amorphous Ga-Zn oxide (Ga:Zn = 1:1), O atom (bonded to 2 Ga and 2 Zn; to 1 Ga and 2 Zn without the defect; 2.84 Å from the defect) at an O vacancy holding one H (charge +1; as H on metal; the missing O was bonded to 3 Ga; nearest metals Ga at 1.9 Å, Ga at 2.4 Å, Ga at 2.8 Å, Zn at 2.9 Å and Zn at 3.4 Å); LAK on r²SCAN geometries (remark: such values missed their lab check; a learned potential made the glass; the sign means little, as η is near 1); ¹⁷O quadrupolar coupling constant C_Q -1.25 MHz
a-In-Ga-O (cation ratio In:Ga = 1:2), O atom (bonded to 2 In and 2 Ga; to 1 In and 2 Ga without the defect; 3.57 Å from the defect) at an O vacancy with one H 3.6 Å away (charge -1; as H on metal; the missing O was bonded to 1 In and 2 Ga; the metals nearest to the vacant site are In at 1.5 Å, Ga at 1.7 Å, In at 2.5 Å, Ga at 3.0 Å and Ga at 3.3 Å); HSE06 on r²SCAN geometries (remark: such values missed their lab check; a learned potential made the glass; metals trap two of the electrons, and in HSE06 such forms are almost never as stable as charge +1); ¹⁷O quadrupolar coupling constant C_Q 2.50 MHz
a-Ga-Zn-O (cation ratio Ga:Zn = 5:1), O atom (bonded to 3 Ga; 3.14 Å from the defect) at an O vacancy (charge 0; the missing O was bonded to 1 Ga and 2 Zn; nearest metals Ga at 1.5 Å, Zn at 1.6 Å, Zn at 2.5 Å, Ga at 3.2 Å and Ga at 3.5 Å); HSE06 on r²SCAN geometries (remark: such values missed their lab check; a learned potential made the glass); ¹⁷O quadrupolar coupling constant C_Q 6.06 MHz
a-In-Ga-O (cation ratio In:Ga = 1:5), O atom (bonded to 1 In and 2 Ga; 2.75 Å from the defect) at interstitial H (charge -1; as a hydroxyl; nearest metals Ga at 2.6 Å, Ga at 2.7 Å, Ga at 2.8 Å, Ga at 2.9 Å and Ga at 3.0 Å); HSE06 on r²SCAN geometries (remark: such values missed their lab check; a learned potential made the glass; metals trap two of the electrons, and in HSE06 such forms are almost never as stable as charge +1; includes a lasting rearrangement of the glass); ¹⁷O quadrupolar coupling constant C_Q 6.29 MHz
a-Ga-Zn-O (cation ratio Ga:Zn = 2:1), O atom (bonded to 1 Ga and 2 Zn; 3.32 Å from the defect) at an O vacancy (charge +2; the missing O was bonded to 3 Ga; nearest metals Ga at 2.1 Å, Ga at 2.1 Å, Ga at 2.6 Å, Ga at 2.8 Å and Zn at 2.9 Å); LAK on r²SCAN geometries (remark: such values missed their lab check; a learned potential made the glass); ¹⁷O quadrupolar coupling constant C_Q 3.12 MHz
non-crystalline In–Ga–Zn oxide with [In]:[Ga]:[Zn] = 1:4:1, O atom (neighbours Ga at 1.86 Å (which has 4 O), Ga at 1.96 Å (3 O), In at 2.14 Å (6 O); 2.28 Å from the defect) at an O vacancy (charge 0; the missing O was bonded to 3 Ga; nearest metals Ga at 1.2 Å, Ga at 1.7 Å, Ga at 3.0 Å, Zn at 3.1 Å and Ga at 3.5 Å); DFT-r2SCAN (remark: such values missed their lab check; a learned potential made the glass); ¹⁷O quadrupolar coupling constant C_Q 5.51 MHz; EFG tensor asymmetry 0.64
amorphous In-Ga-Zn oxide (In:Ga:Zn = 3:1:1), O atom (bonded to 3 In and 1 Zn; to 2 In and 1 Zn without the defect; 1.91 Å from the defect) at an O vacancy with one H 3.6 Å away (charge -1; as H on metal; the missing O was bonded to 2 In and 1 Zn; the metals nearest to the vacant site are In at 1.6 Å, In at 2.1 Å, In at 2.2 Å, Zn at 2.6 Å and Zn at 3.1 Å); HSE06 on r²SCAN geometries (remark: such values missed their lab check; a learned potential made the glass; it may ionize in a larger cell; metals trap two of the electrons, and in HSE06 such forms are almost never as stable as charge +1); ¹⁷O quadrupolar coupling constant C_Q 3.79 MHz
non-crystalline In–Ga–Zn oxide with [In]:[Ga]:[Zn] = 2:3:1, O atom (bonded to 2 In, 1 Ga and 1 Zn; 3.59 Å from the defect) (the lower in coupling of 2 such) at an O vacancy holding two H (charge +2; as one H on metal and a hydroxyl; the missing O was bonded to 1 In and 2 Ga; nearest metals Ga at 1.9 Å, In at 2.1 Å, Ga at 2.5 Å, In at 3.1 Å and Ga at 3.5 Å); DFT-r2SCAN (remark: such values missed their lab check; a learned potential made the glass); ¹⁷O quadrupolar coupling constant C_Q -2.87 MHz; EFG tensor asymmetry 0.41